{"compound": "h-BN", "space_group": "P63/mmc", "system": "B on N's site next to B on N's site, at the measured lattice, charge -1, spin 1/2, about Cs symmetry, nucleus: N with 3 B at 1.44 to 1.45 Å, 3.61 Å from the atom with the most spin, mean of 2 alike", "method": "DD-PBE0 on HSE06 geometries", "¹⁴N Fermi contact hyperfine constant [MHz]": 1.39, "axial part b of the ¹⁴N hyperfine interaction (A∥ = a_iso + 2b) [MHz]": 0.44, "quadrupolar coupling constant C_Q for nitrogen-14 [MHz]": -0.15, "∫(ρ↑ − ρ↓) dV over the atom's Voronoi cell [electrons]": 0.010}
{"compound": "wurtzite aluminum nitride", "space_group": "No. 186", "system": "point defect Ni_{Al}, charge +1, spin 1, about C3v symmetry, nucleus: N with 1 Ni at 1.93 Å and 3 Al at 1.94 Å, 1.93 Å from the atom with the most spin", "method": "DD-PBE0 on HSE06 geometries", "remark": "may be spin-contaminated", "¹⁴N Fermi contact hyperfine constant [MHz]": 3.13, "axial part b of the ¹⁴N hyperfine interaction (A∥ = a_iso + 2b) [MHz]": -6.86, "quadrupolar coupling constant C_Q for nitrogen-14 [MHz]": 5.35, "∫(ρ↑ − ρ↓) dV over the atom's Voronoi cell [electrons]": -0.234}
{"compound": "wurtzite gallium(III) nitride", "system": "Ca_{Ga}–F_{N}, charge 0, spin 1/2, about C1 symmetry, nucleus: N with 4 Ga at 1.93 to 1.96 Å, 1.96 Å from the atom with the most spin, the higher in isotropic coupling's size of 2 such", "method": "DD-PBE0 on HSE06 geometries", "remark": "this charge is never the stable one", "¹⁴N Fermi contact hyperfine constant [MHz]": 40.0, "axial part b of the ¹⁴N hyperfine interaction (A∥ = a_iso + 2b) [MHz]": 4.23, "quadrupolar coupling constant C_Q for nitrogen-14 [MHz]": 0.14, "∫(ρ↑ − ρ↓) dV over the atom's Voronoi cell [electrons]": 0.094}
{"compound": "anatase (titania)", "system": "Mg_{Ti}–N_{O}, charge 0, spin 1/2, about Cs symmetry, nucleus: N with 1 O at 1.36 Å and 2 Ti at 1.95 to 2.02 Å, part of the defect and with the most spin", "method": "r2SCAN on HSE06 geometries", "remark": "in a test radical the isotropic part was over 25% off the all-electron value", "¹⁴N Fermi contact hyperfine constant [MHz]": 44.8, "axial part b of the ¹⁴N hyperfine interaction (A∥ = a_iso + 2b) [MHz]": 35.8}